First-principles data

formula; space group; system; theory; ⁶⁹Ga quadrupole coupling constant [MHz]; Voronoi atomic spin population ρ [electrons]
wurtzite GaN; P63mc; Mn on Ga's site next to interstitial Li, charge 0, spin 5/2, about Cs symmetry, nucleus: Ga with 4 N at 1.93 to 1.96 Å, 3.14 Å from the atom with the most spin, mean of 2 alike; r²SCAN on HSE06 geometries; -5.12; 0.007